First-principles data

At the r2SCAN+rVV10 level, cubic GaN(110)/cubic Ge(110) shows a work of separation of 1.81 J/m², a shortest distance across of 1.94 Å and an interface dipole of -0.491 eV.
At the r²SCAN level, Al with Bi in solid solution (900 K) shows a free energy of segregation to grain boundaries of -1.02 eV, a segregation energy at the deepest site of -1.46 eV and a volume added per dissolved atom of 19.3 Å³.
According to r2SCAN+rVV10, R3c BiAlO3(11-20) on F-43m SiGe(110) has a work of separation of 2.46 J/m², a shortest distance across of 1.66 Å and an interface dipole of -0.860 eV.
According to r²SCAN, a-SiO2/(Mg,Ge)O_x/a-HfO2 (Mg:Ge = 75:25 in the interlayer) (remark: a learned potential made the glass) has a threshold shift of -0.305 V, an added thickness of 1.77 Å and an energy per cation from its crystalline oxide of 0.135 eV.
At the r2SCAN+rVV10 level, cubic NbN(100)/trigonal HfSe2(0001) shows a shortest distance across of 2.79 Å and an interface dipole of -2.06 eV.
At the r2SCAN+rVV10 with HSE06 band edges level, tetragonal HfO2(100) covered by cubic Ho2O3(110) (remark: 4f levels left out) shows a valence offset (film less substrate) of -0.103 eV and a conduction offset (film less substrate) of -0.870 eV.
At the HSE06 with r2SCAN's spin-orbit shift level, a vertical Mg(OH)2/WSTe heterostructure of monolayers shows a computed lower sheet's gap of 1.65 eV and a computed upper sheet's gap of 4.69 eV.
According to r2SCAN+rVV10 with HSE06 band edges, hexagonal K3Sb(0001) covered by hexagonal MoSe2(0001) has a valence offset (film less substrate) of -0.902 eV and a conduction offset (film less substrate) of -0.369 eV.